[PBE] IrAl5 (space group #167), on the lattice of CoAl5: density of states N(E) averaged over approximately E_F ± 0.4 eV = 0.422 states/eV per atom
[PBE] TaVN2 (space group #174), +1.5% uniaxial strain along [0001], other dimensions held (remark: doubtful): density of states N(E) averaged over approximately E_F ± 0.4 eV = 0.266 states/eV per atom
[LDA] PTaC2 (space group P3m1): density of states N(E) averaged over approximately E_F ± 0.4 eV = 0.208 states/eV per atom
[PBEsol] Zr5Sn3Se (space group #193), -0.8% biaxial strain in the (0001) plane: density of states N(E) averaged over approximately E_F ± 0.4 eV = 0.473 states/eV per atom, strain energy = 2.402 meV atom⁻¹, average in-plane stress (tensile positive) = -2.298 GPa
[MS2] Pd4Au3Ag2In3 (space group P-3m1): density of states N(E) averaged over approximately E_F ± 0.4 eV = 0.337 states/eV per atom
[r²SCAN] W3ZrSe8 (space group Pmm2): density of states N(E) averaged over approximately E_F ± 0.4 eV = 0.263 states/eV per atom
[PBE] ZnMn2Se4 (space group #227), +1% uniaxial strain along [001]: density of states N(E) averaged over approximately E_F ± 0.4 eV = 0.521 states/eV per atom, spin polarization around the Fermi energy = 28.77 %, maximum local spin moment = 3.623 μ_B
[AM05] Hf3CN2 (space group #12): density of states N(E) averaged over approximately E_F ± 0.4 eV = 0.248 states/eV per atom